Calculated properties

* wurtzite cadmium sulfide in P63mc, shear strain of +4.5% between the [0001] and [1-100] directions: CHGNet 0.3.0 (machine-learned potential) minimum optical phonon frequency ω_min at the Γ point (imaginary modes negative) 41.34 cm^-1